According to DFT-r2SCAN, La₂Ni₃As (space group Fmmm) has a reflectance (λ = 450 nm) of 51 %, a reflectance (λ = 550 nm) of 55 %, a reflectance (λ = 633 nm) of 60 % and a reflectance (λ = 650 nm) of 60 %.

At the r²SCAN+rVV10 level, iridium-193 Mössbauer spectra of Ba₂NiIrSi₂ (space group P4̄m2) shows an Ir isomer shift relative to Ir metal of 0.67 mm/s.